* monoclinic O₇P₂W [#4]: r2SCAN+U net magnetic moment μ 0.20 Bohr magnetons per atom
* rhombohedral Ca₂RhZn₃ [#166]: r2SCAN average Bader volume of Ca 13.8 Å3, average Bader volume of Rh 25.1 Å3, average Bader volume of Zn 19.5 Å3
* triclinic Am₄Mn₃NiO₁₂ [#2]: r2SCAN+U absolute value of the spin moment μ_S at the Ni site (SOC included) 1.64 μB, absolute value of the spin moment μ_S at the Am site (SOC included) 5.24 μB, net spin magnetisation including spin-orbit coupling 10.21 μB per formula unit
* tetragonal B₃Ni₅ [#140]: r2SCAN V/N 8.4 Å³/atom
* CoLuO₃ perovskite [#62]: r2SCAN+U E(VB) − E(VB−1) 0.00 eV
* monoclinic Bi₃CmS₆ [#11]: r2SCAN+rVV10 occupation n_6s per Bi atom 1.9, band center ε_6s − E_VBM of occupied Bi states -10.08 eV, occupation n_6p per Bi atom 2.2, Cm 6d electron count per atom (filled states) 1.9, Cm 5f electron count per atom (filled states) 7.1, ε_5f − E_VBM (Cm, occupied states) -2.64 eV
* rhombohedral ordered Hf₀.₇₅Zr₀.₂₅Co [#166]: r2SCAN ε_1 at 633 nm 9.3, absorptive part ε_2 of the complex permittivity for 633 nm light 15
* DyHg [Pm-3m]: r2SCAN Fermi-level DOS including spin-orbit effects 0.72 per eV per atom
* tetragonal As₂LaRh₂ [#129]: r2SCAN B_0 142 GPa
* orthorhombic LaPdPtY [#38]: r2SCAN C_abs/V of a small sphere in water (400–700 nm) 17 μm²/μm³, C_abs/V of a small sphere in water (700–1350 nm) 8.8 μm²/μm³
* orthorhombic BMg₂O₅Sc [#55]: r2SCAN effective mass of electrons 1.80 m0
* tetragonal Ni₃RuTi₈ [#123]: r2SCAN Ti 3d PDOS at E_F (states/eV/Ti atom) 0.71, Ni 3d PDOS at E_F (states/eV/Ni atom) 0.44, Ru 4d PDOS at E_F (states/eV/Ru atom) 0.31